According to r²SCAN+rVV10, Fe_4 on single-layer MoSe₂ (remark: this method missed its lab check; reactions weren't searched for, so a lower one may exist) has an energy of the surface-bond-breaking configuration relative to the lowest-energy intact configuration of -2.77 eV.
According to r²SCAN on HSE06 geometries, Si on C's site next to interstitial F in 4H-SiC [P63mc] (4H polytype, charge 0, spin 1/2, on the hexagonal site of C, about Cs symmetry, nucleus: C with 4 Si at 1.86 to 1.90 Å, 3.17 Å from the atom with the most spin) (remark: this charge is never the stable one; in a test radical the isotropic part was over 25% off the all-electron value) has a carbon-13 contact hyperfine coupling of 25.1 MHz and a dipolar part of the ¹³C hyperfine interaction, (A∥ − A_iso)/2 of 6.47 MHz.
According to DD-RSH-CAM, the point defect Ru_Ti in rhombohedral barium titanate (remark: less sure for a partly filled d or f shell; a charge may not be stable) has an ε(2+/3+) − E_v of 0.70 eV, an E_c − ε(2+/3+) of 4.49 eV, an ε(+/2+) − E_v of 0.87 eV and an E_c − ε(+/2+) of 4.32 eV.
According to r2SCAN, an O atom (bonded to 2 In and 1 Ga; to 1 In and 2 Ga without the defect; 2.35 Å from the defect) at an O vacancy (charge +2; the missing O was bonded to 3 In and 1 Ga; nearest metals Ga at 1.8 Å, In at 2.1 Å, In at 2.1 Å, In at 2.6 Å and Ga at 3.8 Å) in a-InGaO (In:Ga = 2:1) (remark: not checked against measurements; a learned potential made the glass; includes a lasting rearrangement of the glass; without the cell's charged background, about 0.2 eV higher per unit of positive charge; with the core hole its sign may differ) has a ΔE_B(O 1s, initial state) with respect to the pristine-film O average of 0.21 eV and an O 1s binding energy shift without final-state effects, relative to the same atom in the absence of the defect of 0.51 eV.